Calculated properties

G0W0@r2SCAN predicts that rhombohedral KBrF₆ in R3̄m has a minimum direct G0W0 band gap (r2SCAN starting point) of 7.11 eV and an energy difference between the lowest direct and fundamental quasiparticle gaps (G₀W₀, r²SCAN starting point) of 0.03 eV.

G0W0@r2SCAN gives hexagonal Cs₂KP in P6₃/mmc (start: r²SCAN) a minimum direct G0W0 band gap (r2SCAN starting point) of 1.02 eV and an energy difference between the lowest direct and fundamental quasiparticle gaps (G₀W₀, r²SCAN starting point) of 0.18 eV.